According to DFT (PBEsol), ScRhCoSi2 (F222) (remark: doubtful: it relaxed to a cell whose proportions differ from the given one's by over 8%) has a density of states within about 0.4 eV of the Fermi level of 0.503 states/eV per atom and an energy relative to the I-4m2 order of -7.792 meV/atom. At the BLYP level, TiSn2 (Fddd) shows a density of states within about 0.4 eV of the Fermi level of 0.749 states/eV per atom. According to v2-sregTM, Ba2Mg6PbSi2 (Cm) (on the lattice of Ba2Mg6Si2Ge) has a density of states within about 0.4 eV of the Fermi level of 0.383 states/eV per atom. At the r2SCAN+D3(BJ) level, NbTe2 (P6_3/mmc) (biaxially strained by +2% in the (0001) plane, cell otherwise fixed) shows a density of states within about 0.4 eV of the Fermi level of 0.666 states/eV per atom, an energy relative to the unstrained cell of 8.581 meV/atom and a mean in-plane stress, positive in tension of 2.654 GPa. According to vdW-DF2, Y4In2O (P21/m) (-2% biaxial strain in the (001) plane) has a density of states within about 0.4 eV of the Fermi level of 0.742 states/eV per atom. At the DFT (PBEsol) level, Zn2Ta3O8 (C2/m) shows a density of states within about 0.4 eV of the Fermi level of 0.320 states/eV per atom. According to hybrid DFT (HSE06), Pb3MgHg2Te6 (Cmmm) (P = 4 GPa) has a density of states within about 0.4 eV of the Fermi level of 0.226 states/eV per atom. At the DFT (PBEsol) level, Ta4V2MnFe (P4/mmm) shows a density of states within about 0.4 eV of the Fermi level of 0.835 states/eV per atom, a spin polarisation near the Fermi level of 2.94 % and a largest spin moment on one atom of 0.460 μB. According to DFT (PBEsol), W3MoSi8 (Cmmm) has a density of states within about 0.4 eV of the Fermi level of 0.131 states/eV per atom. According to DFT (r2SCAN), Nb2NiAl3 (P63/mmc) (-1.2% biaxial strain in the (10-10) plane) has a density of states within about 0.4 eV of the Fermi level of 0.443 states/eV per atom, an energy relative to the unstrained cell of 5.412 meV/atom and a mean in-plane stress, positive in tension of -4.814 GPa. According to DFT (LDA), Ga3B5N6Sb2 (Pm) (at 5 GPa) has a density of states within about 0.4 eV of the Fermi level of 0.140 states/eV per atom. According to r2SCAN+SOC, Y8C2BiSb3 (Amm2) has a density of states within about 0.4 eV of the Fermi level of 0.687 states/eV per atom. At the DFT (PBEsol) level, Nb6C5N (P-31m) (-1.5% biaxial strain in the (0001) plane, other dimensions held) shows a density of states within about 0.4 eV of the Fermi level of 0.424 states/eV per atom, an energy relative to the unstrained cell of 12.44 meV/atom and a mean in-plane stress, positive in tension of -12.02 GPa. At the DFT (r2SCAN) level, CoFeBi2O8 (Cmmm) (+1.5% isotropic strain within the (100) plane) shows a density of states within about 0.4 eV of the Fermi level of 0.221 states/eV per atom, a spin polarisation near the Fermi level of -15.48 %, a largest spin moment on one atom of 2.158 μB, an energy relative to the unstrained cell of 5.272 meV/atom and a mean in-plane stress, positive in tension of 5.081 GPa. At the OFR2 level, YC12 (Fm-3m) shows a density of states within about 0.4 eV of the Fermi level of 0.305 states/eV per atom. According to BLYP, SnGe3C10 (R3m) has a density of states within about 0.4 eV of the Fermi level of 0.088 states/eV per atom.